Calculated properties

crystal  symmetry  case  functional  result
Hf₃ScTi₄As₄  I4mm  on the lattice of Hf3ScTi4P4  LDA  density of states within about 0.4 eV of the Fermi level 0.536 states/eV per atom
ZrTaSn₂S₈  C2/m  -  HSE12s+SOC  density of states within about 0.4 eV of the Fermi level 0.222 states/eV per atom
Ca₃Mg₃Ag₂Au₄  Cm  -  PBEsol  density of states within about 0.4 eV of the Fermi level 0.448 states/eV per atom; shear modulus (Hill average) 21.42 GPa; Young's modulus (Hill average) 54.72 GPa; highest zone-centre vibration of the computed cell 263.1 cm⁻¹; energy of mixing from CaMgAu2 and CaMgAg2 in the R-3m structure -10.06 meV/atom; Poisson's ratio (Hill average) 0.277
VNi₂  Cmcm  -  TASK  density of states within about 0.4 eV of the Fermi level 0.746 states/eV per atom; spin polarisation near the Fermi level 8.46 %; largest spin moment on one atom 0.705 μB
Hf₃ZrSe₅Te₃  P3m1  on the lattice of Hf3TiSe5Te3  HISS+SOC  density of states within about 0.4 eV of the Fermi level 0.149 states/eV per atom
SrPdAl₃  Fmm2  -  PBEsol  density of states within about 0.4 eV of the Fermi level 0.464 states/eV per atom
Ni₂SeO  Fmmm  -  PBEsol  density of states within about 0.4 eV of the Fermi level 0.771 states/eV per atom; highest zone-centre vibration of the computed cell 437.9 cm⁻¹
La₄Ru₄Si₃Ge  I4mm  at 0.5 GPa  r2SCAN  density of states within about 0.4 eV of the Fermi level 0.654 states/eV per atom